Q: What does HSE06 give for monoclinic ordered TaSi0.5Ge1.5 (#8)?
A: The density of states within about 0.2 eV of the Fermi level is 0.228 states/eV per atom.

Q: What does r2SCAN give for tetragonal MoCr8 (#139)?
A: The density of states within about 0.2 eV of the Fermi level is 0.590 states/eV per atom.

Task: estimate the PBEsol result for tetragonal Ti4Ru (#87).
Answer: density of states within about 0.2 eV of the Fermi level 1.316 states/eV per atom, shear modulus (Hill average) 65.74 GPa, Young's modulus (Hill average) 171.5 GPa, elastic constant C11 225.7 GPa, elastic constant C12 113.0 GPa and elastic constant C13 93.65 GPa

Task: estimate the TM result for orthorhombic tantalum diboride (TaB2) (#59) (on the lattice of WB2).
Answer: density of states within about 0.2 eV of the Fermi level 0.486 states/eV per atom

Task: estimate the WC result for tetragonal bismuth oxytelluride (Bi2O2Te) (#139).
Answer: density of states within about 0.2 eV of the Fermi level 0.067 states/eV per atom

Task: estimate the rVV10 result for rhombohedral ScGaSb2Te6 (#160) (remark: doubtful).
Answer: density of states within about 0.2 eV of the Fermi level 0.398 states/eV per atom

Q: What does r²SCAN+rVV10 give for tetragonal FePt2Ni (#123) (-1.5% uniaxial strain along [001])?
A: The density of states within about 0.2 eV of the Fermi level is 0.596 states/eV per atom, the mean Fermi velocity is 4.264 10⁵ m/s, the spin polarisation near the Fermi level is -56.02 % and the largest spin moment on one atom is 3.440 μB.

Q: What does PBEsol give for hexagonal Zr3Sn (#194)?
A: The density of states within about 0.2 eV of the Fermi level is 0.831 states/eV per atom.

Q: What does HSEsol+SOC give for orthorhombic TaV2 (#63)?
A: The density of states within about 0.2 eV of the Fermi level is 0.925 states/eV per atom.

Task: estimate the r²SCAN+SOC result for BaCaGa (I4mm).
Answer: density of states within about 0.2 eV of the Fermi level 0.737 states/eV per atom and mean Fermi velocity 4.111 10⁵ m/s

Q: What does r2SCAN give for WMoIrCo (Pmmm) (+2.4% biaxial strain in the (001) plane)?
A: The density of states within about 0.2 eV of the Fermi level is 0.506 states/eV per atom, the mean Fermi velocity is 6.097 10⁵ m/s, the energy relative to the unstrained cell is 26.36 meV/atom and the mean in-plane stress, positive in tension is 12.17 GPa.

Task: estimate the HSE06 result for hexagonal Ti6AgGa (#187) (remark: doubtful: the average over energy may be far from the value at the Fermi level itself, and can even change the other way).
Answer: density of states within about 0.2 eV of the Fermi level 1.055 states/eV per atom